Computed values

We ran r²SCAN on ordered Ta0.2Nb0.8N in #166 and found that its density of states within about 0.2 eV of the Fermi energy is 0.456 states/eV per atom. We ran SG4 on InCuBi2O2S2 in #115 (fixed LiCuBi2O2S2 cell) and found that its density of states within about 0.2 eV of the Fermi energy is 0.362 states/eV per atom.